DFT results

| crystal | symmetry | system | theory | work function φ [eV] |
|---|---|---|---|---|
| VIrGe | F-43m | (100) surface, ending in Ir over VGe | DFT-r2SCAN | 4.4 |